Simulation summary

r2SCAN meta-GGA gives Nb substituting for Ti in Ti2MoGe6 [C222] (1 in 8) a DOS near E_F (about ±0.4 eV) of 0.343 states/eV per atom.